The reaction Zr* + 4 F* + pyridine(g) → Zr vacancy + ZrF4(py)(g) (py = pyridine) at a top Zr atom (originally bonded to 6 F) on beta-ZrF₄ (100) (cell area 1.54 nm²) was studied in HSE06-D3(BJ)//r2SCAN+rVV10 (remark: not checked against measurements), where its overall reaction energy per atom removed equals 2.03 eV. Within ωB97M-V//r2SCAN+rVV10, the reaction Hf* + 4 F* + C2H6(g) → HfF3(C2H5)(g) + HF(g) at the added Hf atom (originally bonded to 6 F) on HfF₄(100) with one added HfF₄ unit (cell area 1.52 nm²) (remark: r2SCAN+rVV10 missed its lab check on which materials etch) is found to have an overall reaction energy per atom removed of 4.46 eV. The etch reaction AlF3(s) + 2 pyridine(g) → AlF3(py)2(g) (py = pyridine) of solid AlF₃ in R-3c was studied in rev-vdW-DF2//r2SCAN+rVV10 (remark: only r2SCAN+rVV10 has a lab check's verdict), where its overall reaction energy per atom removed equals 0.23 eV. Within RPBE//r2SCAN+rVV10, the reaction Ir* + 3 Hacac(g) → Ir(acac)3(g) + 1.5 H2(g) at the added Ir atom (originally bonded to 3 Ir) on Ir(111) (one adatom) (cell area 1.59 nm²) (remark: not checked against measurements; its electronic state is in doubt) is found to have an overall reaction energy per atom removed of 0.08 eV. Within r2SCAN+rVV10, the reaction Zn* + 2 Cl* + 2 NMe3(g) → Zn vacancy + ZnCl2(NMe3)2(g) at a top Zn atom (originally bonded to 4 Cl) on δ-ZnCl2(100) (1.82 nm² cell) (remark: not checked against measurements) is found to have an overall reaction energy per atom removed of 0.35 eV. The reaction La* + 3 F* + 3 Al(CH3)3(g) → La vacancy + La(CH3)3(g) + 3 AlF(CH3)2(g) at a top La atom (originally bonded to 9 F) on (0001)-oriented LaF₃ surface (cell area 1.33 nm²) was studied in r2SCAN+rVV10 (remark: this method missed its lab check on which materials etch), where its overall reaction energy per atom removed equals 8.37 eV. Within HSE06-D3(BJ)//r2SCAN+rVV10, the reaction Ga* + 3 F* + 2 CH4(g) → GaF(CH3)2(g) + 2 HF(g) at the added Ga atom (originally bonded to 6 F) on GaF₃(01-12) with one added GaF₃ unit (cell area 2.01 nm²) (remark: r2SCAN+rVV10 missed its lab check on which materials etch) is found to have an overall reaction energy per atom removed of 3.90 eV. The reaction Zn* + 2 F* + HI(g) → Zn vacancy + ZnFI(g) + HF(g) at a top Zn atom (originally bonded to 4 F and 1 O) on fluorinated wurtzite ZnO(10-10), with 11.9 F per nm² (1.34 nm² cell) was studied in HSE06-D3(BJ)//r2SCAN+rVV10 (remark: r2SCAN+rVV10 missed its lab check on which materials etch; the surface is metastable, as it has a lower form), where its overall reaction energy per atom removed equals 1.56 eV. Within RPBE//r2SCAN+rVV10, the reaction Rh* + 3 HCOOH(g) → Rh(HCOO)3(g) + 1.5 H2(g) at the added Rh atom (originally bonded to 3 Rh) on Rh(111) with an adatom (1.55 nm² cell) (remark: not checked against measurements; its electronic state is in doubt; r2SCAN+rVV10's magnetism here may be an artefact) is found to have an overall reaction energy per atom removed of 1.07 eV. The etch reaction ScF3(s) + 3 HCOOH(g) → Sc(HCOO)3(g) + 3 HF(g) of solid ScF₃ in Pm-3m was studied in r2SCAN+rVV10, where its overall reaction energy per atom removed equals 3.38 eV. Within HSE06-D3(BJ)//r2SCAN+rVV10, the reaction Ti* + 4 F* + Al(CH3)3(g) → Ti vacancy + TiF3(CH3)(g) + AlF(CH3)2(g) at a top Ti atom (originally bonded to 4 O and 2 F) on fluorinated anatase TiO₂(101) (10.3 F nm⁻²) (cell area 1.16 nm²) (remark: r2SCAN+rVV10 missed its lab check on which materials etch) is found to have an overall reaction energy per atom removed of 3.53 eV. The reaction Mo* + 3 Hacac(g) → Mo(acac)3(g) + 1.5 H2(g) at the added Mo atom (originally bonded to 4 Mo) on Mo(110) (one adatom) (cell area 1.75 nm²) was studied in rev-vdW-DF2//r2SCAN+rVV10 (remark: not checked against measurements), where its overall reaction energy per atom removed equals -1.22 eV.